Simulation summary

Q: What does r2SCAN meta-GGA give for Sn2Ni3La in P-62m?
A: The spectral extent of optical hyperbolicity is 0.00 eV and the mean interband ε″ (800–2500 nm) is 39.

Q: What does r2SCAN meta-GGA give for Sr2Pd2ZnGa in Ibam?
A: The spectral extent of optical hyperbolicity is 0.00 eV and the mean interband ε″ (800–2500 nm) is 31.

Q: What does r2SCAN meta-GGA give for Ga3Zn2Ca3 in Cmcm?
A: The spectral extent of optical hyperbolicity is 0.00 eV and the mean interband ε″ (800–2500 nm) is 29.

Q: What does r2SCAN meta-GGA give for Al3Pt2Ca in C2/m?
A: The spectral extent of optical hyperbolicity is 0.00 eV and the mean interband ε″ (800–2500 nm) is 51.

Task: estimate the r2SCAN meta-GGA result for WTa4Ti2 in P-1.
Answer: spectral extent of optical hyperbolicity 0.00 eV and mean interband ε″ (800–2500 nm) 55

Task: estimate the r2SCAN meta-GGA result for Al2Ga9Sr3 in Immm.
Answer: spectral extent of optical hyperbolicity 0.00 eV and mean interband ε″ (800–2500 nm) 36

Q: What does r2SCAN meta-GGA give for PdCu2Te2Se in C2/m?
A: The spectral extent of optical hyperbolicity is 0.04 eV and the mean interband ε″ (800–2500 nm) is 30.

Q: What does r2SCAN meta-GGA give for Zn4PdIr2 in I4/mmm?
A: The spectral extent of optical hyperbolicity is 0.00 eV and the mean interband ε″ (800–2500 nm) is 33.

Task: estimate the r2SCAN meta-GGA result for Zn8Au2Pt in C2/m.
Answer: spectral extent of optical hyperbolicity 0.00 eV and mean interband ε″ (800–2500 nm) 46

Task: estimate the r2SCAN meta-GGA result for Pt2NiMg8 in C2/m.
Answer: spectral extent of optical hyperbolicity 0.00 eV and mean interband ε″ (800–2500 nm) 40

Q: What does r2SCAN meta-GGA give for PtRh6V in P4/mmm?
A: The spectral extent of optical hyperbolicity is 0.00 eV and the mean interband ε″ (800–2500 nm) is 88.

Q: What does r2SCAN meta-GGA give for Y5AuGa2 in I4/mcm?
A: The spectral extent of optical hyperbolicity is 0.00 eV and the mean interband ε″ (800–2500 nm) is 39.